DFT results

* a-SiO2 (4.1 OH/nm²), band of the twist of CH2 bonded to two C (one mode per cell) at the reacting site after the step O-H* + O-Si(nPr)Cl2* → (O)2Si(nPr)Cl* + HCl (earlier: Si(nPr)Cl3 binds at O-H and loses Cl as HCl), supercell cross-section 1.5 nm²: rev-vdW-DF2 (remark: such values missed their lab check in r2SCAN+rVV10; one small patch, and a learned potential made the glass; the product may have lower forms) harmonic vibrational wavenumber ν̃ 1299 cm⁻¹
* crystalline ZnSe (F-43m) containing 6.25 Li_Zn impurities per hundred Zn sites (1.4×10²¹ cm⁻³), periodically doped with neutral impurities, r2SCAN cell parameters from before doping, excluding SOC: TASK on r²SCAN geometries (remark: not checked against measurements) E_V(doped) − E_V(undoped) with the host cores aligned 0.077 eV, VBM spectral weight 98 %, proportion of the VBM wavefunction residing on Li 0.5 %, CBM shift upon doping, with host-core alignment 0.227 eV, fraction of spectral weight preserved at the conduction band edge 95 %, Li share of the CB edge 0.4 %